Computed values

Compound, Space group, System, Method, Remark, Result
Ba2Rh, P63mc, -, r²SCAN+rVV10, -, plasma frequency 2.14 eV; rms Fermi velocity 3.95 ×10⁵ m/s; resistivity times mean free path 43.9 ×10⁻¹⁶ Ω m²; lowest plasma frequency 1.52 eV; highest plasma frequency 2.39 eV; resistivity times mean free path along best axis 36.2 ×10⁻¹⁶ Ω m²
Na₂O₃Zn₂, P4₃2₁2, "neutral Zn vacancy, Zn-rich", r2SCAN meta-GGA, "ends as another defect, in which one Na atom has moved into the empty site", formation energy 5.04 eV